| crystal | case | functional | result |
|---|---|---|---|
| gaseous NbCl3I2 | - | ωB97X-D3(BJ) | total dipole moment 0.66 D |
| gaseous Y(C9H15O2)3(phen) (C9H15O2 has SMILES CC(C)C(=O)C=C([O-])C(C)C) | from the crystal with space group P21/c, Z = 4 per primitive cell, hypothetical packing taken from the Dy analogue | rev-vdW-DF2 | permanent dipole moment 6.33 D; mean distance between bonded yttrium and oxygen atoms 2.309 angstrom; mean distance between bonded yttrium and nitrogen atoms 2.574 angstrom |